## O_N in free-standing monolayer h-BN
DFT-HSE06 results
thermodynamically stable charge state with the Fermi level at mid-gap: 1 e
largest stable q (signed): 1 e
lower limit of the stable charge-state range: 0.00 e

## the gas-phase dissociative ionization e⁻ + GeF2(OH) → GeF2⁺ + OH + 2 e⁻
B2GP-PLYP-D3(BJ)//ωB97X-D3(BJ) results
remark: not checked against measurements
thermochemical threshold at 0 K: 13.44 eV

## the gas-phase dissociation Ni(PF3)2⁺ → Ni(PF3) + PF3⁺
ωB97M-V//ωB97X-D3(BJ) results
remark: not checked against measurements; the double hybrid and the other functionals disagree
energy of dissociation at 0 K: 5.75 eV

## clean amorphous InGaZnO₄, surface Zn atom (bonded to 3 O, and to O of the adsorbate; 1.6 Å below the adsorbate-free surface's top heavy atom) beside intact adsorbed MeOH, adsorbate coverage of 0.86 per nm²
r2SCAN+rVV10 results
remark: one small patch, and a learned potential made the glass
smallest bonded Zn–O distance: 1.89 angstrom
longest Zn–O bond: 2.02 angstrom
zinc–oxygen bond distance to the adsorbate: 2.02 angstrom

## 180° ferroelectric domain wall parallel to (010) in the polar orthorhombic (Pca2_1) phase of ZrO₂, with the tetragonal pattern reversed and the polar layers shifted by half a cell, strained across the polar axis by -3% along a and 0% along b
DFT-r2SCAN results
remark: not checked against measurements; the cell's two walls differ; a lower form on the path isn't counted
γ_DW: 192.5 mJ/m²
barrier for rigid one-step wall motion, O staying in its cation tetrahedron: 146.6 mJ/m²

## NiAs-type RhBi, at the r2SCAN equilibrium geometry
r2SCAN with spin–orbit coupling results
remark: the lattice has imaginary phonons at 295 K in one or more functionals
a-axis ρ₀λ figure of merit in the constant-mean-free-path approximation: 9.08 ×10⁻¹⁶ Ω m²
ρ₀λ product along c (constant mean free path approximation): 12.6 ×10⁻¹⁶ Ω m²
ratio λ/⟨σ⟩ of mean free path to direction-averaged conductivity (constant λ): 10.0 ×10⁻¹⁶ Ω m²

## aqueous cleavage of the P-O bond of PO(OH)2-OPO(OH)2 (a cluster model of phosphosilicate glass) by water (helped by H3PO4), microsolvated by 3 additional H2O, c(etchant) = 1 mol/L, direct path without an adduct
ωB97M-V/C-PCM//B3LYP-D4 results
remark: this method missed its lab check; the change with temperature is unreliable
log10 of the pseudo-first-order Eyring rate constant per bond in s⁻¹ at 80 °C and 1 mol/L etchant: -5.1
log10 of the pseudo-first-order Eyring rate constant per bond in s⁻¹ at 160 °C and 1 mol/L etchant: -1.8

## the third transition state in the aqueous cleavage of the Si-N bond of Si(NHSiH3)3-NH2 (a cluster model of silicon nitride) by water (helped by NH3), 3 further explicit waters, etchant at 1 mol/L, associative path; at this point: Si-N breaks
B3LYP-D4/C-PCM results
length of the Si–N bond to the leaving group: 2.463 angstrom
imaginary-mode frequency ν_i (magnitude): 104 1/cm

## reactant complex of the gas-phase ligand exchange WH2Cp2 + AlCl3 → WH2CpCl + AlCpCl2, multiplicity: singlet
PW6B95-D3(BJ)//ωB97X-D3(BJ) results
remark: not checked against measurements
enthalpy relative to the separated reactants at 298 K: -161.6 kJ/mol

## vapor-phase elimination of atomic F from ScF₂ to give ScF
ωB97M-V//ωB97X-D3(BJ) results
remark: not checked against measurements; spin-contaminated
bond dissociation energy at 0 K: 6.37 eV

## gas-phase dissociative ionization e⁻ + InMe2F → InMeF⁺ + CH3 + 2 e⁻
r2SCAN-D4//ωB97X-D3(BJ) results
remark: not checked against measurements
thermochemical threshold at 0 K: 9.63 eV

## hydroxylated (101) face of α-cristobalite (SiO₂) bearing 4.9 Q³ silanols per nm², etch step (*O)3Si(CH3) + H(g) → (*O)3Si(CH2•) + H2(g) (H• taking H), supercell cross-section 1.63 nm²
RPBE//r2SCAN+rVV10 results
remark: not checked against measurements
adsorption energy of the pre-reaction complex (negative if exothermic): 0.05 eV
ΣE(isolated products) − ΣE(isolated reactants): -0.10 eV
reaction energy from separated reactants to adsorbed products: -0.08 eV
energy required to desorb the volatile reaction product: -0.02 eV